Computed values

Calculations on barium hexafluorozirconate (BaZrF$_6$) in Fm$\bar{3}$m, No. 225 (keeping the SrZrF$_6$ lattice) with GW (G₀W₀@r2SCAN) yield a theoretical direct band gap of 10.81 eV.
Calculations on GaInO$_7$Zn$_4$ in P6$_3$/mmc, No. 194 (-3.6% biaxial strain in (11$\bar{2}$0), no Poisson relaxation) with r2SCAN+D3(BJ) yield a theoretical direct band gap of 1.693 eV.